| Crystal | System | Functional | Remark | ΔE‡ from the separately adsorbed reactants [eV] |
|---|---|---|---|---|
| step in which adsorbed RuF₅ and adsorbed Zn react to give adsorbed RuF₄ and adsorbed ZnF on Ru(0001) | - | RPBE//rev-vdW-DF2 | the saddle is only one stage's, and another may be higher; DFT didn't follow the whole path | 0.03 |
| surface reaction MoCl₅(ads) + Si(ads) → MoCl₄(ads) + SiCl(ads) on Mo(110) bearing 10.7 preadsorbed Si per nm² | periodic surface cell of 1.12 square nanometres | optB88-vdW//rev-vdW-DF2 | the same calculation in rev-vdW-DF2 missed its lab check on clean surfaces' barriers; an adsorbed state may be short-lived; it may split as it lands; the saddle has no imaginary mode on a rigid slab; the barrier may be too low, as DFT didn't follow the whole path; DFT didn't follow the whole path | 0.44 |